With DFT-PBE, we obtain for hexagonal lanthanum oxide (biaxial ε∥ = -3%, (112̄0) plane) a strain energy per atom of 14.38 meV atom⁻¹ and an average in-plane stress (tensile positive) of -4.642 GPa.